Compound, Symmetry, System, Method, Remark, Result, lab value
Mg1 O7 Ti3, #2, (011)-oriented surface, r2SCAN meta-GGA, -, specific surface energy 0.98 J/m^2, -
β-barium orthotitanate, -, -, GGA-PBEsol, -, ΔH_f -3.09 eV per atom, "formation enthalpy = -3.3068 eV/atom (monoclinic, 298 K)"
Hf2 La1 N10 Ta2 Y3, #1, -, r2SCAN meta-GGA, -, theoretical density 8.84 g/cm3; E_compound − E_competing phases 26 meV atom⁻¹; E_coh per atom 6.87 eV per atom, -
LiB, P63/mmc, -, r2SCAN meta-GGA, -, ΔH_f -0.21 eV per atom, -
Rb4NaCuO3, C2/m, -, r²SCAN+rVV10, -, total magnetic moment per atom 0.00 Bohr magnetons per atom, -
CuAlF4, P21/c, -, r2SCAN meta-GGA, -, K_0 31 GPa, -
Mo2 Se1 Te3, #11, -, r²SCAN+rVV10, -, shear elastic modulus 30 GPa; Young's modulus E 72 GPa, -
SiSe2, Ibam, (110) surface, r2SCAN meta-GGA, -, specific surface energy 0.03 J/m^2, -
Cu1 Ge19 N40 Sn1 Zn19, #1, -, r2SCAN meta-GGA, -, ΔH_f -0.29 eV per atom, -
C1 Sn2 Zr6, #14, helium interstitial, r2SCAN meta-GGA, -, He binding energy (one added atom) -1.67 eV; excess volume of the cell with one added He atom over the pristine cell 4.4 Å³; net spin moment change of the simulation cell after inserting one helium atom 0.00 μB, -
As2 Mg1 Zn2, #164, (10-12)-oriented surface, r2SCAN meta-GGA, -, specific surface energy 0.58 J/m^2, -
Al1 Fe4 Sb2, #140, -, "r²SCAN, with faces that a learned potential relaxed and DFT didn't", -, "E_f (5 nm NP, from slabs relaxed by MLIP, not DFT) 0.298 eV per atom", -
Ba3 O1 Si1, #62, (001)-oriented surface, r²SCAN+rVV10, -, IP 1.83 eV, -
La1 Nb3 O6, #182, -, DD-RSH-CAM with spin-orbit coupling, -, computed band-gap energy 2.29 eV, -
CaBiO(CO3)F, Pcca, -, "a learned potential, harmonic, on a structure that the potential relaxed and DFT didn't", -, "lowest Γ-point optical phonon frequency from a machine-learned potential (negative if imaginary) -45 cm-1; highest Γ-point phonon frequency without LO-TO splitting (machine-learning potential) 1527 cm-1; lowest vibrational wavenumber among modes that double the unit cell (machine-learned force field, negative when imaginary) -42 cm-1; most negative phonon frequency (MLIP, 0 if no imaginary modes) -45 cm-1; upper limit of the phonon spectrum predicted by an ML potential 1567 cm-1", -
Ni1 Pt1 W1, #15, -, r2SCAN meta-GGA, -, theoretical density 17.62 g/cm3; E_compound − E_competing phases 15 meV atom⁻¹; E_coh per atom 6.30 eV per atom; N(E_F) 0.58 per eV per atom, -
Co1 Te3, #14, "(10-2)-oriented surface, non-spin-polarized", r²SCAN+rVV10, -, specific surface energy 0.54 J/m^2, -
N10 Pb6 Zr15, #164, (0001)-oriented surface, r2SCAN meta-GGA, -, specific surface energy 0.08 J/m^2, -
Al1 Au1 Si1, #216, -, r2SCAN meta-GGA, -, ΔH_f -0.13 eV per atom, -
Bi1 O3 Y3, #223, -, HSE06 hybrid DFT, -, computed E_g (direct) 1.31 eV; computed band-gap energy (incl. SOC) 0.83 eV, -
SrGa4O7, P63/m, -, HSE06 hybrid DFT, -, computed E_g (direct) 4.87 eV, -
ScAl, Cmcm, -, r2SCAN meta-GGA, the magnetic order is undecided, total magnetic moment per atom 0.21 Bohr magnetons per atom, -
rock-salt calcium sulfide, #225, -, r²SCAN+rVV10, -, theoretical density 2.63 g/cm3; E_compound − E_competing phases -400 meV atom⁻¹; E_coh per atom 5.13 eV per atom, "density = 2.59 g/cm³ (cubic, 298 K), cohesive energy = 4.85 eV per atom (rock-salt)"
RhMo2O6, P42/mnm, -, r2SCAN meta-GGA, -, total magnetic moment per atom 0.00 Bohr magnetons per atom, -
Ag1 O4 Sc1 Zn2, #164, -, r2SCAN meta-GGA, -, ΔH_f -2.06 eV per atom, -
Ca1 O24 Tc1 Y12 Zr2, #148, -, r2SCAN meta-GGA, -, theoretical density 5.07 g/cm3; E_compound − E_competing phases 90 meV atom⁻¹; E_coh per atom 7.05 eV per atom, -
K2Ti5N7, R-3m, -, r2SCAN meta-GGA, -, total magnetic moment per atom 0.00 Bohr magnetons per atom, -
Bi1 Cu4 Li2 O8, #139, -, r2SCAN meta-GGA, -, theoretical density 5.21 g/cm3; E_compound − E_competing phases 73 meV atom⁻¹; E_coh per atom 3.96 eV per atom; N(E_F) 0.16 per eV per atom, -
Co1 Ni2 Os2 Pt4, #139, -, r2SCAN meta-GGA, -, atomic volume 13.6 Å^3/atom, -
Ge3 Mg4 Mn1 O12, #148, (0001)-oriented surface, r²SCAN+U, -, IP 5.78 eV, -
Ge2 S6 Si1, #72, -, r2SCAN meta-GGA, no self-trapped carrier was found, energy gain upon hole self-trapping 0.00 eV, -
Ga1 Mg2 Ni3, #166, "(02-21)-oriented surface, non-spin-polarized", r2SCAN meta-GGA, -, specific surface energy 1.69 J/m^2, -